DFT results

## SnSiS2Se2, sheet
SCAN results
remark: doubtful
ionisation energy: 5.92 eV

## CsTlF3 in Fm-3m, +1.6% biaxial strain in the (110) plane, other dimensions held
GGA-PBE results
E_strain: 1.285 meV atom⁻¹
half-trace of the in-plane stress tensor (compression negative): 0.902 GPa